{"formula": "orthorhombic Si2CN4(100) on a fcc Ni(110) substrate", "xc": "r2SCAN+rVV10", "remark": "this method missed its lab check", "normal component of the film's electronic dielectric tensor": 2.89}